Calculations on ordered Ba$_{0.8}$Sr$_{0.2}$Mg [No. 123] with r²SCAN yield a reflectance (450 nm) of 52 %, a reflectance (550 nm) of 56 %, a reflectance (633 nm) of 49 % and a reflectance (650 nm) of 48 %.
With r2SCAN+rVV10, we obtain for C$_{22}$H$_{24}$O$_{16}$Pr$_{2}$ [No. 2] a hole mass (along a) of 2.9 m_e and a hole mass (at 19° from [101]) of 38 m_e.